DFT results

* RuV7 [Im-3m, cubic], niobium incorporated on the vanadium sublattice (Nb_V) (next to 8 V), 1 in 28: hybrid DFT (HSE06) DOS near EF (about ±0.4 eV) 0.991 states/eV per atom
* epsilon-tantalum nitride [P-62m, hexagonal], cerium incorporated on the tantalum sublattice (Ce_Ta) (3-fold site), 1 in 18: hybrid DFT (HSE06) DOS near EF (about ±0.4 eV) 0.076 states/eV per atom
* YMn2Al2C [P4/mmm]: DFT (LDA) DOS near EF (about ±0.4 eV) 0.598 states/eV per atom, near-EF spin polarization -10.98 %, largest on-site spin moment 1.047 μ_B
* Ir5Ca2B4 [Fmmm, orthorhombic], copper incorporated on the iridium sublattice (Cu_Ir) (site 3 of 3), 1 in 15: AM05 DOS near EF (about ±0.4 eV) 0.230 states/eV per atom